First-principles data

Q: What does SevenNet-0 (machine-learned potential) give for a Si-for-As substitution (Si_As) (site 2 of 3) in ordered GaP₀.₄As₀.₆ (R3m) (1 in 12)?
A: The substitution energy is 0.9 eV.

Task: estimate the PBE+D3 result for the InGa₃As₃Sb (0 1 0) surface (Cm) (10.4 Å film) (remark: doubtful: it includes the strain energy of another functional's geometry).
Answer: surface energy 0.6 J/m²

Task: estimate the DFT (PBE) result for a neutral In-on-Ag antisite defect (In_Ag) (site 1 of 4) in Ag₆InSn (Pmm2) (32-atom cell).
Answer: density of states within about 0.4 eV of the Fermi level 0.334 states/eV per atom

Q: What does DFT (PBEsol) give for a neutral As vacancy in Sb2AsS2 (C2/m) (30-atom cell, from the pure elements)?
A: The formation energy is 1.4 eV.

Q: What does rVV10 give for a 2D form of rhombohedral MoS₂ (4 layers)?
A: The cleavage energy is 0.5 J/m².

Task: estimate the DFT (PBE) result for the InGaAsSb (112̄0) surface (P3m1) (6.6 Å film).
Answer: electron affinity 4.5 eV

Task: estimate the DFT (PBE) result for LuAlO₃ (I4/mcm).
Answer: highest zone-centre vibration of the computed cell 778.7 cm⁻¹

Q: What does rSCAN give for LuScTa₂O₈ (Cm)?
A: The electron effective mass is 1.01 electron masses.